Calculated properties

| Crystal | Space group | System | Theory | Result |
|---|---|---|---|---|
| SrAsH | R3m | - | DFT-PBEsol | hole effective mass (harmonic mean over directions) 0.231 mₑ; GH 22.04 GPa; VRH-averaged elastic modulus E 55.18 GPa; stiffness matrix element C11 68.71 GPa; stiffness matrix element C12 24.44 GPa |
| Ca2PtGaO6 | R-3 | at 12 GPa | DFT (LDA) | D(E) averaged from about 0.2 eV below to about 0.2 eV above EF 0.483 states/eV per atom |
| Pb3SnSe3Te | R3m | -2% biaxial strain in the (0001) plane | mTASK | calculated lowest direct band-gap energy E_dir 1.160 eV |
| ordered CdSe0.4Te0.6 | I-4m2 | - | DFT-PBEsol | volume per atom 31.7 Å³/atom |